First-principles data

Crystal  Case  Theory  Remark  Isotropic hyperfine parameter a for ²⁷Al [MHz]  Axial part b of the aluminum-27 hyperfine interaction (A∥ = A_iso + 2b) [MHz]
AlN  hafnium-for-aluminum substitution (Hf(Al)), charge 0, spin 1/2, about Cs symmetry, nucleus: Al with 4 N at 1.87 to 1.90 Å, 5.33 Å from the atom with the most spin, mean of 2 alike  PBEsol on HSE06 geometries  the isotropic part lacks core polarization  30.9  0.98